A neutral S interstitial in Ge7S3SeTe3 [P1] (70-atom cell, from the pure elements) was studied in HSE (remark: doubtful: it includes the strain energy of another functional's geometry), where its formation energy equals 1.05 eV. Within r2SCAN+SOC, a neutral Hg antisite on the Zn site (HgZn) in ordered Hg<sub>0.75</sub>Zn<sub>0.25</sub>S<sub>0.5</sub>Se<sub>0.5</sub> [#35] (32-atom cell, from the pure elements) (remark: doubtful: it includes the strain energy of another functional's geometry) is found to have a formation energy of 1.24 eV. Pt substituting for Rh (11-fold site) in SrRh6Sb3As [P-6m2] (1 in 18) was studied in GGA-PBEsol, where its density of states within about 0.4 eV of the Fermi energy equals 0.469 states/eV per atom. Within HSE, the (11-20) ordered Ga<sub>0.6</sub>Al<sub>0.4</sub>P<sub>0.6</sub>Sb<sub>0.4</sub> surface [#160] (4.0 Å film) (remark: doubtful: it includes the strain energy of another functional's geometry) is found to have a surface formation energy of 0.48 J/m^2. Within HSE, YGeBi [Cmcm] is found to have a density of states within about 0.2 eV of the Fermi energy of 0.303 states/eV per atom. The (100) surface of Ti<sub>5</sub>WZn<sub>2</sub> intermetallic [#139] (6.8 Å film) was studied in r²SCAN, where its density of states within about 0.2 eV of the Fermi energy equals 1.437 states/eV per atom. Within r²SCAN, Ni substituting for Co in Fe2CoPd9 [P4/mmm] (1 in 4) is found to have a net magnetic moment of the simulation cell (spin only) of 46.1 μB and a highest spin magnetic moment among all atomic sites of 3.575 μB. A 2D slab of Au1 H1 S1 [#39] (1 layer) was studied in r2SCAN+D3(BJ), where its ΔH<sub>f</sub> equals -0.10 eV atom⁻¹. The (10-10) surface of MnAl<sub>5</sub> intermetallic [#182] (12.4 Å film) was studied in GGA-PBEsol (remark: doubtful), where its work function Φ equals 4.15 eV. The (100) surface of KTlS (potassium thallium sulfide) [#11] (5.6 Å film) was studied in HSE, where its calculated E<sub>g</sub> (direct) equals 2.326 eV. Within HISS+SOC, the (001) surface of Ba2PN3 [P-1] (12.5 Å film) is found to have an ionization energy of 4.06 eV. ordered NbW<sub>0.5</sub>Mo<sub>0.5</sub>Si<sub>4</sub> [#35] was studied in r²SCAN, where its density of states within about 0.4 eV of the Fermi energy equals 0.247 states/eV per atom.